First-principles data

compound & space group & theory & volume per atom [Å³ per atom] \\
\hline
monoclinic Ag4SiCO6 & Pm & DFT (PBEsol) & 12.4 \\